Calculated properties

According to r²SCAN, Ta$_{3}$Nb$_{4}$Ru [P4/mmm, no. 123] has a real dielectric function ε$_{1}$(633 nm) of -8.9 and an imaginary part of the relative permittivity at 633 nm of 24.

At the r²SCAN level, LaAgAuSi$_{2}$ [I$\bar{4}$m2, no. 119] shows a real dielectric function ε$_{1}$(633 nm) of 6.4 and an imaginary part of the relative permittivity at 633 nm of 15.

At the r²SCAN level, MgZrZn$_{2}$ [P4/mmm, no. 123] shows a real dielectric function ε$_{1}$(633 nm) of 3.4 and an imaginary part of the relative permittivity at 633 nm of 15.

At the r²SCAN level, MgRhCuIn [Pmmm, no. 47] shows a real dielectric function ε$_{1}$(633 nm) of -0.89 and an imaginary part of the relative permittivity at 633 nm of 8.2.

At the r²SCAN level, Cu3Au12Zn [P4/mmm] shows a real dielectric function ε$_{1}$(633 nm) of -11 and an imaginary part of the relative permittivity at 633 nm of 4.5.

According to r²SCAN, Sc$_{6}$Al$_{2}$ON [Fm$\bar{3}$m, no. 225] has a real dielectric function ε$_{1}$(633 nm) of 6.0 and an imaginary part of the relative permittivity at 633 nm of 28.

At the r²SCAN level, SrIr$_{2}$InSn [P4/nmm, no. 129] shows a real dielectric function ε$_{1}$(633 nm) of -4.6 and an imaginary part of the relative permittivity at 633 nm of 19.

According to r²SCAN+rVV10, CaLa$_{3}$Se$_{4}$ [Pm$\bar{3}$m, no. 221] has a real dielectric function ε$_{1}$(633 nm) of 0.08 and an imaginary part of the relative permittivity at 633 nm of 2.6.